Calculated properties

[G0W0@ωB97X-D3(BJ)//ωB97X-D3(BJ)] gaseous RhF, name: rhodium monofluoride (remark: not checked against measurements): binding energy of occupied level 1 (counted from the highest, with levels of like energy grouped) = 9.0 eV, binding energy of occupied level 2 (counted from the highest, with levels of like energy grouped) = 9.2 eV, binding energy of occupied level 3 (counted from the highest, with levels of like energy grouped) = 9.6 eV, binding energy of occupied level 4 (counted from the highest, with levels of like energy grouped) = 10.0 eV, binding energy of occupied level 5 (counted from the highest, with levels of like energy grouped) = 10.3 eV, binding energy of occupied level 6 (counted from the highest, with levels of like energy grouped) = 10.5 eV
[G0W0@ωB97X-D3(BJ)//ωB97X-D3(BJ)] gaseous Cu(acac)(NH3), name: (acetylacetonato)(ammine)copper (remark: not checked against measurements): binding energy of occupied level 1 (counted from the highest, with levels of like energy grouped) = 7.0 eV, binding energy of occupied level 2 (counted from the highest, with levels of like energy grouped) = 7.7 eV, binding energy of occupied level 3 (counted from the highest, with levels of like energy grouped) = 8.4 eV, binding energy of occupied level 4 (counted from the highest, with levels of like energy grouped) = 8.6 eV, binding energy of occupied level 5 (counted from the highest, with levels of like energy grouped) = 9.6 eV, binding energy of occupied level 6 (counted from the highest, with levels of like energy grouped) = 10.2 eV
[G0W0@ωB97X-D3(BJ)//ωB97X-D3(BJ)] gaseous AlMe2(NMe2), name: (dimethylamido)dimethylaluminium: binding energy of occupied level 1 (counted from the highest, with levels of like energy grouped) = 8.5 eV
[G0W0@ωB97X-D3(BJ)//ωB97X-D3(BJ)] gaseous ScMe2, name: dimethylscandium (remark: not checked against measurements): binding energy of occupied level 1 (counted from the highest, with levels of like energy grouped) = 6.1 eV, binding energy of occupied level 2 (counted from the highest, with levels of like energy grouped) = 8.7 eV, binding energy of occupied level 3 (counted from the highest, with levels of like energy grouped) = 9.4 eV, binding energy of occupied level 4 (counted from the highest, with levels of like energy grouped) = 13.2 eV, binding energy of occupied level 5 (counted from the highest, with levels of like energy grouped) = 21.0 eV, binding energy of occupied level 6 (counted from the highest, with levels of like energy grouped) = 37.8 eV
[G0W0@ωB97X-D3(BJ)//ωB97X-D3(BJ)] gaseous IrMe3, name: trimethyliridium (remark: not checked against measurements): binding energy of occupied level 1 (counted from the highest, with levels of like energy grouped) = 7.7 eV, binding energy of occupied level 2 (counted from the highest, with levels of like energy grouped) = 8.0 eV, binding energy of occupied level 3 (counted from the highest, with levels of like energy grouped) = 11.3 eV, binding energy of occupied level 4 (counted from the highest, with levels of like energy grouped) = 11.4 eV, binding energy of occupied level 5 (counted from the highest, with levels of like energy grouped) = 13.7 eV, binding energy of occupied level 6 (counted from the highest, with levels of like energy grouped) = 14.3 eV
[G0W0@ωB97X-D3(BJ)//ωB97X-D3(BJ)] gaseous SiH3(OiPr), name: isopropoxysilane: binding energy of occupied level 1 (counted from the highest, with levels of like energy grouped) = 10.7 eV, binding energy of occupied level 2 (counted from the highest, with levels of like energy grouped) = 11.5 eV, binding energy of occupied level 3 (counted from the highest, with levels of like energy grouped) = 12.4 eV, binding energy of occupied level 4 (counted from the highest, with levels of like energy grouped) = 12.7 eV, binding energy of occupied level 5 (counted from the highest, with levels of like energy grouped) = 13.2 eV, binding energy of occupied level 6 (counted from the highest, with levels of like energy grouped) = 13.8 eV